Computed values

Task: estimate the PBE+U result for Mn2ZnO3 (space group Immm).
Answer: cell parameter a 3.125 Å, unit-cell parameter b 4.470 Å and c 9.438 Å

Q: What does DFT (PBEsol) give for wurtzite ZnSe (space group P63mc) (+3% biaxial strain in the (0001) plane)?
A: The cell parameter a is 4.099 Å, the c is 6.422 Å, the density ρ is 5.131 g/cm^3, the average distance from each atom to its closest neighbor is 2.455 Å, the shortest bond length from Zn to its first coordination sphere is 2.455 Å and the first-shell Zn bond distance (max.) is 2.484 Å.
Measurements on unstrained ZnSe (wurtzite, P63mc) find a = 4, c = 6.54 Å (300 K) and a density of 5.266 g/cm³.

Q: What does DFT (PBEsol) give for tetragonal BaSrIrO$_4$ (space group I4mm, no. 107)?
A: The cell parameter a is 3.933 Å, the c is 12.88 Å, the density ρ is 8.019 g/cm^3 and the average distance from each atom to its closest neighbor is 2.149 Å.

Q: What does DFT (PBEsol) give for trigonal ordered In$_{0.5}$Al$_{0.5}$N (space group P3m1, no. 156)?
A: The cell parameter a is 3.312 Å, the c is 16.30 Å, the density ρ is 5.461 g/cm^3 and the average distance from each atom to its closest neighbor is 1.966 Å.

Q: What does DFT (PBEsol) give for zinc-blende HfC (space group F-43m) (at 12 GPa)?
A: The cell parameter a is 4.888 Å, the density ρ is 10.83 g/cm^3, the average distance from each atom to its closest neighbor is 2.117 Å, the shortest bond length from Hf to its first coordination sphere is 2.117 Å, the first-shell Hf bond distance (max.) is 2.117 Å and the volume strain ε$_V$ is -6.282 %.
Measurements on HfC (fcc, Fm-3m) at ambient pressure find a density of 12.76 g/cm³.

Task: estimate the r2SCAN+D3(BJ) result for orthorhombic ordered TaW$_{0.5}$Mo$_{0.5}$S$_4$ (space group Pmm2, no. 25) (-3% biaxial strain in the (010) plane).
Answer: cell parameter a 3.155 Å, unit-cell parameter b 12.30 Å, c 5.477 Å, density ρ 7.016 g/cm^3, average distance from each atom to its closest neighbor 2.403 Å and shortest bond length from S to its first coordination sphere 2.397 Å

Q: What does DFT (PBE) give for rhombohedral TiSn$_3$S$_7$Te (space group R3m, no. 160) (-1.5% biaxial strain in the (0001) plane)?
A: The cell parameter a is 7.569 Å, the c is 17.65 Å, the density ρ is 4.302 g/cm^3, the average distance from each atom to its closest neighbor is 2.547 Å, the shortest bond length from Te to its first coordination sphere is 2.901 Å and the first-shell Te bond distance (max.) is 2.901 Å.

Q: What does DFT (PBE) give for NiBi2 (space group C2/m) (-2.4% biaxial strain in the (001) plane)?
A: The cell parameter a is 12.75 Å, the unit-cell parameter b is 4.006 Å, the c is 5.669 Å, the density ρ is 11.11 g/cm^3, the average distance from each atom to its closest neighbor is 2.683 Å and the shortest bond length from Ni to its first coordination sphere is 2.605 Å.